DD-r2SCAN + one-dimensional multiphonon theory with HSE06 coupling run on monoclinic HfO2 (space group P21/c), La on Hf's site next to a vacancy of O, on the O site with 3 Hf neighbours at a mean 2.08 Å, net spin 0 μB at charge -1 and 1 μB at charge -2 (remark: such values missed their lab check badly, and real capture can be far faster) finished: direct multiphonon capture cross-section at 300 K (electron capture at charge -1) = 1.6e-16 cm²